compound; case; method; remark; chain tilt with respect to the substrate normal [degrees]
clean rutile TiO2(110) slab; ordered monolayer of the phosphonic acid C11H26NO3P (R-PO(OH)2 → RPO3H* + H*, R = 11-aminoundecyl, H* on a surface anion), 2.61 molecules/nm², 1 per cell; rev-vdW-DF2; "this kind of calculation missed its lab check; sensitive to the slab's thickness; such tilts were far too large"; 62